First-principles data

1. Y2MnZn4Ga3 (space group P-4m2): PET-OMat-S (machine-learned potential) volume 18 Å^3/atom
2. MgMn2Cl6 (space group C2/m): MS-B86bl (remark: not the ground state; doubtful: it includes the strain energy of another functional's geometry) ΔH_f -1.4 eV/atom
3. AgHF₂ (space group P6₃/mmc), biaxially strained by +1.6% in the (0001) plane: MACE-MPA-0 (machine-learned potential) volume 15 Å^3/atom
4. Cd3Bi2S2Cl8 (space group C2/m): r2SCAN+D3(BJ) electron effective mass m* 0.80 mₑ
5. PICl6 (space group P-421m), at 8 GPa: r2SCAN+D3(BJ) volume 22 Å^3/atom
6. In₄Pd₆SnPb (space group C2/m): r2SCAN density 10.85 g/cm^3, ⟨d_NN⟩ 2.793 Å, a-axis length 14.01 Å, unit-cell edge length b 4.648 Å, cell parameter along the c axis 8.175 Å, β (conventional cell) 125.0 degrees
7. ordered W₀.₅Mo₀.₅AsBr (space group P3m1), biaxially strained by +2% in the (0001) plane: r2SCAN+D3(BJ) calculated electronic band gap 0.6 eV
8. AgIn₂AsS₂ (space group I-4m2): PBEsol minimum optical phonon frequency ω_min at the Γ point (imaginary modes negative) 36.85 1/cm
9. BaPbSn₂O₆ (space group P4/mmm): r2SCAN (remark: doubtful) hole conductivity effective mass (directional harmonic mean) 1.448 mₑ
10. Al4InP2Sb3 (space group Imm2), +1.5% uniaxial strain along [001]: vdW-DF2 (remark: doubtful: the gap is so narrow that the bands may be inverted) hole conductivity effective mass (directional harmonic mean) 0.107 mₑ
11. Au₆In₂Ag (space group C2/m): PET-MAD-S 1.6 (machine-learned potential) (remark: without LO-TO splitting) highest optical phonon frequency at Γ 124 1/cm
12. TaW4Ru4 (space group I4/mmm): r2SCAN ΔH_f 0.1 eV/atom
13. SnGe (space group Pmma): r2SCAN volume 29 Å^3/atom
14. ordered Hf₀.₅Zr₁.₅MoSi₂ (space group Cm): r2SCAN density 7.396 g/cm^3, ⟨d_NN⟩ 2.556 Å, a-axis length 13.40 Å, unit-cell edge length b 7.567 Å, cell parameter along the c axis 9.475 Å, β (conventional cell) 135.0 degrees
15. MgIn₂SnAs₄ (space group Aem2): PET-MAD-S 1.6 (machine-learned potential) volume 28 Å^3/atom
16. YScO4 (space group Cm): SevenNet-0 (machine-learned potential) volume 12 Å^3/atom
17. Cd5SeTe4 (space group I-4), +4.5% shear strain between [110] and [001]: LDA electron effective mass m* 0.04 mₑ
18. MnPt4Pd3 (space group I4/mmm): MACE-MPA-0 (machine-learned potential) G_H 68.83 GPa, VRH-averaged elastic modulus E 185.4 GPa, C11 258.2 GPa, C12 185.7 GPa, C13 166.5 GPa, C33 264.6 GPa
19. B2 CuTi (space group Pm-3m): r2SCAN elastic Debye temperature θ_D 375.1 K [measured: Cu0.5Ti0.5 (alloy, amorphous): Debye temperature = 326 K (calorimetric, melt-spun ribbon, from low-temperature T^3 term, pulse calorimetry)]
20. LiCd₂InTe₄ (space group I-42m): PET-OMAD-S (machine-learned potential) G_H 12.53 GPa, VRH-averaged elastic modulus E 33.03 GPa, C11 40.18 GPa, C12 24.54 GPa, C13 24.93 GPa, C33 42.20 GPa
21. ordered BaSn₀.₂₅Ge₀.₇₅O₃ (space group P1), biaxially strained by +1% in the (001) plane: r2SCAN electron effective mass m* 0.54 mₑ
22. OsGaO4 (space group P21/c), +1% biaxial strain in the (100) plane, other dimensions held: r2SCAN average DOS within approximately ±0.4 eV of the Fermi level 0.533 states/eV per atom, strain energy E_s 3.370 meV per atom, average in-plane normal stress (+ tensile, − compressive) 5.404 GPa
23. Nb2CoIrPt8 (space group P-4m2): PBEsol (remark: doubtful: two programs disagree under PBEsol) average DOS within approximately ±0.4 eV of the Fermi level 0.772 states/eV per atom, max. atomic spin moment m_s 1.869 μ_B
24. Ir₃Co₄Rh (space group P4mm), pressurized to 6 GPa: PBEsol+DMFT largest screened d-shell local moment in the paramagnetic phase 1.202 μ_B, highest instantaneous on-site magnetic moment of the d electrons 1.727 μ_B, mass enhancement factor 2.387